{"compound": "nitrogen vacancy near the Si2N2O/Si(001) interface", "system": "0.7 Å from interface 2 in a-Si2N2O, coordinated by 3 Si", "method": "hybrid DFT (HSE06)", "remark": "one site in one model; a metastable level; the defect moves or rebonds away from this site; this method missed its lab check", "0/-1 CTL with respect to the VBM of Si [eV]": 1.00, "distance of the (0/-1) trap level below EC of Si [eV]": 0.12, "thermodynamic transition level ε(0/-1) relative to the valence band maximum of amorphous Si2N2O [eV]": 2.76, "CTL (0/-1) depth below the a-Si2N2O CBM [eV]": 2.25}
{"compound": "a Si vacancy near the interface of HfO2 on Si(001)", "system": "3.1 Å into the Si from interface 1, the upper (001) face of Si against HfO2, at a site bonded to 4 Si", "method": "hybrid DFT (HSE06)", "remark": "one site in one model; includes a wider rearrangement of the stack; the carrier is trapped on other atoms nearby; this method missed its lab check", "+1/0 CTL with respect to the VBM of Si [eV]": 0.77, "distance of the (+1/0) trap level below EC of Si [eV]": 0.35, "thermodynamic transition level ε(+1/0) relative to the valence band maximum of amorphous HfO2 [eV]": 2.98, "CTL (+1/0) depth below the a-HfO2 CBM [eV]": 2.57}
{"compound": "unsaturated bond on Si coordinated by two Si atoms and one O atom close to where the HfO2/SiO2 film meets the Si(001) surface (model 2)", "system": "0.6 Å deep in Si, interface 1, top SiO2/Si(001) interface", "method": "hybrid DFT (HSE06)", "remark": "one site in one model; this method failed its lab check", "+1/0 CTL with respect to the VBM of Si [eV]": 0.25, "distance of the (+1/0) trap level below EC of Si [eV]": 0.88, "thermodynamic transition level ε(+1/0) relative to the valence band maximum of amorphous SiO2 [eV]": 4.21, "CTL (+1/0) depth below the a-SiO2 CBM [eV]": 3.26, "thermodynamic transition level ε(+1/0) relative to the valence band maximum of amorphous HfO2 [eV]": 3.57, "CTL (+1/0) depth below the a-HfO2 CBM [eV]": 1.98}
{"compound": "H_i in the interfacial region of Si3N4 on Si(001)", "system": "1.6 Å into the Si from interface 2, bonded to 2 Si at charge +1, bonded to 1 Si at charge -1", "method": "TASK", "remark": "one site in one model; one charge is only metastable; the same calculation in HSE06 missed its lab check", "+1/0 CTL with respect to the VBM of Si [eV]": 1.08}